Computed values

PET-OMAD-S (machine-learned potential) predicts that K3P (P63/mmc) (on the lattice of K3As) has a polycrystalline shear modulus in the Voigt-Reuss-Hill approximation of 4.29 GPa, an E$_{Hill}$ of 11.34 GPa, a C11 of 16.40 GPa, a C12 of 11.39 GPa, a C13 of 3.64 GPa and a C33 of 26.02 GPa.